Computed values

We ran DFT-PBEsol on ScInAlGaO6 [R3] (remark: doubtful) and found that its directionally averaged hole effective mass (harmonic mean) is 2.184 m₀.
We ran DFT-PBE on CsLiPb2Cl6 [P4/mmm] and found that its directionally averaged hole effective mass (harmonic mean) is 0.240 m₀.
When MgSnZn2O4 [Cm] ([001] axis strained uniaxially by +4.5%) is calculated with DFT (LDA) (remark: doubtful), the directionally averaged hole effective mass (harmonic mean) is 1.279 m₀.
We ran DFT-PBE on AgPS2 [R-3] and found that its directionally averaged hole effective mass (harmonic mean) is 2.093 m₀.
When GeSiO4 [F-43m] (at p = 5 GPa) is calculated with PBE+SOC (remark: doubtful), the directionally averaged hole effective mass (harmonic mean) is 1.668 m₀.
We ran rev-vdW-DF2 on HfPtS2Se2 [P2/m] and found that its directionally averaged hole effective mass (harmonic mean) is 0.525 m₀, its Hill shear modulus is 21.33 GPa and its Young's modulus (Voigt–Reuss–Hill average) is 54.02 GPa.
We ran GLLB-SC on K2CaC2O6 [R-3m] (uniaxial ε_[1-100] = +4.5%, ε⊥ = 0) (remark: doubtful) and found that its directionally averaged hole effective mass (harmonic mean) is 3.075 m₀.
We ran DFT (r2SCAN) on ZnSiO3 [R32] (remark: doubtful) and found that its directionally averaged hole effective mass (harmonic mean) is 1.298 m₀.
When RuAs2 (ruthenium diarsenide) [Pnnm] (fixed RuP2 cell) is calculated with DFT-PBEsol (remark: doubtful: the gap is so narrow that the bands may be inverted), the directionally averaged hole effective mass (harmonic mean) is 0.250 m₀.
We ran DFT-PBE on InGaP2 [R3m] (biaxial ε∥ = +1%, (0001) plane) and found that its directionally averaged hole effective mass (harmonic mean) is 0.144 m₀, its E_strain is 1.973 meV atom⁻¹ and its ⟨σ∥⟩ (tension positive) is 1.385 GPa.
We ran BLYP on YSc3In3N7 [R3m] and found that its directionally averaged hole effective mass (harmonic mean) is 0.437 m₀.
When AgCu3OS [R3m] is calculated with DFT (r2SCAN), the directionally averaged hole effective mass (harmonic mean) is 2.957 m₀.
When Na2TeCl3Br3 [R3m] is calculated with DFT-PBEsol, the directionally averaged hole effective mass (harmonic mean) is 1.489 m₀.
We ran rVV10 on AlBN2 [Pmm2] (at 3 GPa) and found that its directionally averaged hole effective mass (harmonic mean) is 1.437 m₀.
We ran DFT (r2SCAN) on Ge8Se3Te5 [Cm] (remark: doubtful) and found that its directionally averaged hole effective mass (harmonic mean) is 0.243 m₀.
When YTaO4 (yttrium tantalate) [P2_1] (biaxial ε∥ = +2.4%, (001) plane) is calculated with DFT-PBE (remark: doubtful), the directionally averaged hole effective mass (harmonic mean) is 2.132 m₀.
We ran DFT-PBEsol on In5GaP6 [P3m1] ([0001] axis strained uniaxially by -0.75%) and found that its directionally averaged hole effective mass (harmonic mean) is 0.158 m₀, its E_strain is 0.505 meV atom⁻¹ and its longitudinal stress in uniaxial tension (+) or compression (−) is -0.854 GPa.
We ran rSCAN on La5ScO9 [R3] (remark: doubtful) and found that its directionally averaged hole effective mass (harmonic mean) is 6.121 m₀.
We ran DFT-PBE on Pb2Hg2S3Se [P3m1] and found that its directionally averaged hole effective mass (harmonic mean) is 0.227 m₀.
We ran DFT (r2SCAN) on Ba2ZrPbO6 [P4/mmm] (remark: doubtful) and found that its directionally averaged hole effective mass (harmonic mean) is 0.599 m₀.
When HfSiC2 [P3m1] ([0001] axis strained uniaxially by +1%) is calculated with DFT (r2SCAN), the directionally averaged hole effective mass (harmonic mean) is 0.836 m₀, the E_strain is 0.702 meV atom⁻¹ and the longitudinal stress in uniaxial tension (+) or compression (−) is 1.856 GPa.
When TlBiI4 [Cmmm] is calculated with DFT-PBEsol, the directionally averaged hole effective mass (harmonic mean) is 0.414 m₀.
When BaSrZr2O6 [P4/mmm] (on the lattice of BaSrTi2O6) is calculated with DFT-PBEsol (remark: doubtful), the directionally averaged hole effective mass (harmonic mean) is 0.580 m₀.
We ran rev-vdW-DF2 on SnGe3Se4 [Cm] and found that its directionally averaged hole effective mass (harmonic mean) is 0.405 m₀ and its configurational energy (Pm ordering taken as zero) is -2.617 meV atom⁻¹.
We ran PBE+D3(BJ) on HfPtS4 [P2/m] (-1.6% uniaxial strain along [001]) and found that its directionally averaged hole effective mass (harmonic mean) is 0.537 m₀, its E_strain is 1.565 meV atom⁻¹ and its longitudinal stress in uniaxial tension (+) or compression (−) is -1.480 GPa.
We ran optB88-vdW on Zn3SSeTe [Imm2] and found that its directionally averaged hole effective mass (harmonic mean) is 0.247 m₀.
When MgSiO3 [R3c] is calculated with DFT-PBEsol, the directionally averaged hole effective mass (harmonic mean) is 1.795 m₀, the Hill shear modulus is 147.8 GPa, the Young's modulus (Voigt–Reuss–Hill average) is 365.4 GPa, the c11 is 471.1 GPa and the c12 is 157.1 GPa. In experiments on MgSiO3 (perovskite (GdFeO3 type), Pnma), the shear modulus is 184.2 GPa (Hill average). In experiments on MgSiO3 (phase not stated), the Young's modulus is 90 GPa (ceramic).
We ran DFT-PBE on GaAlSeO6 [P-421m] and found that its directionally averaged hole effective mass (harmonic mean) is 1.509 m₀, its Hill shear modulus is 112.4 GPa, its Young's modulus (Voigt–Reuss–Hill average) is 281.2 GPa, its c11 is 252.3 GPa and its c12 is 139.9 GPa.
We ran DFT (LDA) on rutile zinc fluoride ([001] axis strained uniaxially by -3%) and found that its directionally averaged hole effective mass (harmonic mean) is 2.537 m₀, its E_strain is 4.100 meV atom⁻¹ and its longitudinal stress in uniaxial tension (+) or compression (−) is -3.924 GPa.
We ran RPBE on SnSiO4 [C2] (remark: doubtful) and found that its directionally averaged hole effective mass (harmonic mean) is 7.074 m₀.
When RbBiO2 [R-3m] is calculated with BLYP, the directionally averaged hole effective mass (harmonic mean) is 1.849 m₀.
We ran PBE+rVV10L on Li3SbO4 [I4/mmm] and found that its directionally averaged hole effective mass (harmonic mean) is 1.237 m₀.